Calculated properties

[an optimally tuned hybrid with spin-orbit coupling] PdSi2Se5 in Cm: computed band gap = 2.1 eV
[DD-r2SCANH with spin-orbit coupling] NaCuTe in No. 62: excess of the least direct gap over the band gap by DD-r2SCANH = 0.00 eV
[r²SCAN] LaIrP in I41md: formation energy = -1.3 eV/atom
[PBE] MnRh in Pbcm: density = 9.58 g/cm³, energy above competing phases = 138 meV/atom, cohesive energy = 4.93 eV/atom, states at Fermi level = 1.00 per eV per atom